First-principles data

Within r2SCAN+SOC, a Ga2Al2N3As(010) slab [Cm] (8.4 Å slab) is found to have a theoretical energy gap of 1.3 eV. an YPtZn(110) slab [I4mm] (5.0 Å slab) was studied in PBEsol, where its theoretical energy gap equals 0.0 eV.